First-principles data

compound, space group, case, observed, functional, remark, result
AgNi2Y3, P4/mmm, -, -, HSE, -, B_0 78 GPa
Ba4BrHN2, R-3m, "biaxial ε_∥ = +1.5%, (0001) plane", -, r2SCANh+SOC, -, computed bandgap 1.92 eV
IrSi3Y, I4mm, -, -, rev-vdW-DF2, -, computed bandgap 0.00 eV
ZnAlPO, Pca21, -, -, GGA-PBEsol, without LO-TO splitting, highest-frequency Γ mode without LO–TO splitting 622 cm-1
Cd3Mg2Se5, R-3m, -, -, HSE, -, computed bandgap 0.94 eV
GaIn3SSe3, Cm, under an applied pressure of 2 GPa, -, rVV10, -, cell volume per atom 27.0 Å3/atom
WC-type MoP, -, -, "a = 3.23, c = 3.207 Å (WC type, hexagonal), density 7.34 g/cm³", r²SCAN, -, cell length a 3.235 angstrom; lattice parameter c 3.181 angstrom; density ρ 7.310 g/cm^3; average nearest-neighbour interatomic distance 2.453 angstrom; shortest bond length from Mo to its first coordination sphere 2.453 angstrom; d_max from Mo to its first coordination shell 2.453 angstrom
LaBiAl2O6, Imm2, "+3% uniaxial strain along [100], other dimensions held", -, GGA-PBEsol, doubtful: this method may have relaxed the cell to another structure than the given one, softest optical mode frequency at q = 0 (negative if unstable) 16.79 cm-1